{"compound": "4H-CSi", "system": "P_{Si}-V_{C} pair, Si on h and C on k, m = 0 μB at charge +3, m = 1 μB at charge +2, q = +2 in a metastable configuration", "method": "r²SCAN", "remark": "the pair isn't bound at some charges; such barriers missed their lab check, and real ones can be far lower", "Marcus activation energy for electron capture by the defect in charge state +3 [eV]": 2.13, "height of the crossing point above the initial-state minimum in the configuration coordinate diagram, hole capture at q = +2 [eV]": 0.03, "Marcus activation energy for hole capture by the defect in charge state +2 [eV]": 0.03}
{"compound": "zinc-blende Si0.5Ge0.5", "system": "P_{Ge}-V_{Ge} pair, ordered alloy, total magnetic moment 1 μB for q = 0 and 0 μB for q = -1", "method": "r²SCAN", "remark": "the same atoms are lower as another defect; it has rearranged away from the named sites; a lower electronic state was found; other motions may carry the capture; the carrier changes its orbital on the way; one vibration describes it poorly; from an extrapolated curve; such barriers missed their lab check, and real ones can be far lower", "Marcus activation energy for electron capture by the defect in charge state 0 [eV]": 0.08}
{"compound": "zinc-blende GaP", "system": "Ta_{Ga} center, spin state with total moment 1 μB for defect charge +1 and 2 μB for defect charge 0", "method": "r²SCAN", "remark": "such barriers missed their lab check, and real ones can be far lower", "Marcus activation energy for hole capture by the defect in charge state 0 [eV]": 0.49}
{"compound": "cubic BN", "system": "Fe_{B} center, spin-polarized, total moment 4 μB at charge state +1 and 5 μB at charge state 0, not the lowest-energy structure but a metastable one at charge state +1", "method": "HISS", "remark": "a lower electronic state was found; such barriers missed their lab check, and real ones can be far lower", "Marcus activation energy for hole capture by the defect in charge state 0 [eV]": 0.00}
{"compound": "diamond cubic Si", "system": "As_{Si}-N_{i} pair, spin state with total moment 1 μB for defect charge +1 and 0 μB for defect charge 0", "method": "HSE06", "remark": "one charge is never the lowest (negative U); from an extrapolated curve; such barriers missed their lab check, and real ones can be far lower", "Marcus activation energy for electron capture by the defect in charge state +1 [eV]": 0.29, "Marcus activation energy for hole capture by the defect in charge state 0 [eV]": 0.06}
{"compound": "sapphire (Al2O3)", "system": "Au_{Al} center, spin state with total moment 1 μB for defect charge +1 and 2 μB for defect charge 0", "method": "HISS", "remark": "such barriers missed their lab check, and real ones can be far lower", "Marcus activation energy for hole capture by the defect in charge state 0 [eV]": 0.32}
{"compound": "zinc-blende SZn", "system": "S_{Zn} center, spin state with total moment 0 μB for defect charge 0 and 1 μB for defect charge -1", "method": "HISS", "remark": "a lower electronic state was found; the carrier changes its orbital on the way; such barriers missed their lab check, and real ones can be far lower", "Marcus activation energy for electron capture by the defect in charge state 0 [eV]": 0.03, "Marcus activation energy for hole capture by the defect in charge state -1 [eV]": 0.14}
{"compound": "wurtzite GaN", "space_group": "P63mc", "system": "Be on Ga's site next to Mg on Ga's site, net spin 1 μB at charge +1 and 0 μB at charge 0", "method": "HSE06", "remark": "one charge is never the lowest (negative U); the spin is unsure; from an extrapolated curve; such barriers missed their lab check, and real ones can be far lower", "Marcus activation energy for electron capture by the defect in charge state +1 [eV]": 0.64, "Marcus activation energy for hole capture by the defect in charge state 0 [eV]": 0.09}
{"compound": "alpha-quartz O2Si", "space_group": "P3221", "system": "C_{O}-Cu_{i} pair, spin state with total moment 2 μB for defect charge +1 and 1 μB for defect charge 0", "method": "HSE06", "remark": "the spin is unsure; one vibration describes it poorly; such barriers missed their lab check, and real ones can be far lower", "Marcus activation energy for electron capture by the defect in charge state +1 [eV]": 2.43, "Marcus activation energy for hole capture by the defect in charge state 0 [eV]": 0.75}
{"compound": "cubic O3Sc2", "system": "N_{O} center, spin state with total moment 2 μB for defect charge +3 and 1 μB for defect charge +2", "method": "r²SCAN", "remark": "one charge is never the lowest (negative U); from an extrapolated curve; such barriers missed their lab check, and real ones can be far lower", "Marcus activation energy for electron capture by the defect in charge state +3 [eV]": 1.80, "Marcus activation energy for hole capture by the defect in charge state +2 [eV]": 0.11}
{"compound": "tetragonal O3SrTi", "system": "Ir_{Ti} center, spin state with total moment 3 μB for defect charge +2 and 2 μB for defect charge +1", "method": "DD-r2SCAN", "remark": "the carrier changes its orbital on the way; depends on the cell's size; may include a distortion of the host itself; such barriers missed their lab check, and real ones can be far lower", "Marcus activation energy for electron capture by the defect in charge state +2 [eV]": 0.54, "height of the crossing point above the initial-state minimum in the configuration coordinate diagram, hole capture at q = +1 [eV]": 0.12, "Marcus activation energy for hole capture by the defect in charge state +1 [eV]": 0.11}
{"compound": "beta-Ga2O3", "space_group": "C2/m", "system": "Hf_{Ga}-V_{Ga} pair, 4-fold O-coordinated Ga site (mean distance 1.84 Å) and 4-fold O-coordinated Ga site (mean distance 1.84 Å), total magnetic moment 2 μB for q = 0 and 1 μB for q = -1", "method": "HSE06", "remark": "it has rearranged away from the named sites; one charge is never the lowest (negative U); the carrier changes its orbital on the way; the host also self-traps holes; such barriers missed their lab check, and real ones can be far lower", "Marcus activation energy for hole capture by the defect in charge state -1 [eV]": 0.08}
{"compound": "bixbyite In2O3", "space_group": "Ia-3", "system": "Se_{O} center, spin-polarized, total moment 1 μB at charge state +3 and 0 μB at charge state +2, not the lowest-energy structure but a metastable one at charge state +2", "method": "DD-r2SCAN", "remark": "it has rearranged away from the named sites; one charge is never the lowest (negative U); such barriers missed their lab check, and real ones can be far lower", "Marcus activation energy for electron capture by the defect in charge state +3 [eV]": 0.10}
{"compound": "rutile O2Sn", "space_group": "P42/mnm", "system": "Zn_{Sn} center, spin state with total moment 3 μB for defect charge +1 and 2 μB for defect charge 0", "method": "r²SCAN", "remark": "the same atoms are lower as another defect; one charge would lose its carrier to a band; such barriers missed their lab check, and real ones can be far lower", "Marcus activation energy for electron capture by the defect in charge state +1 [eV]": 1.97, "height of the crossing point above the initial-state minimum in the configuration coordinate diagram, hole capture at q = 0 [eV]": 0.21, "Marcus activation energy for hole capture by the defect in charge state 0 [eV]": 0.21}
{"compound": "monoclinic ZrO2", "space_group": "P21/c", "system": "Fe on Zr's site, net spin 5 μB at charge -1 and 4 μB at charge -2", "method": "DD-r2SCAN", "remark": "the host also self-traps holes; such barriers missed their lab check, and real ones can be far lower", "Marcus activation energy for hole capture by the defect in charge state -2 [eV]": 2.29}
{"compound": "cubic diamond (C)", "system": "Se_{C} center, spin state with total moment 0 μB for defect charge +2 and 1 μB for defect charge +1", "method": "HISS", "remark": "the carrier changes its orbital on the way; such barriers missed their lab check, and real ones can be far lower", "Marcus activation energy for electron capture by the defect in charge state +2 [eV]": 1.54}